orthorhombic Li₇CuSi₂ [Pnma] by r2SCAN → 11 component of the elastic stiffness tensor in Voigt notation 86.6 GPa, 12 component of the elastic stiffness tensor in Voigt notation 4.9 GPa, 13 component of the elastic stiffness tensor in Voigt notation 23.6 GPa, 22 component of the elastic stiffness tensor in Voigt notation 86.9 GPa, 23 component of the elastic stiffness tensor in Voigt notation 12.9 GPa, 33 component of the elastic stiffness tensor in Voigt notation 87.0 GPa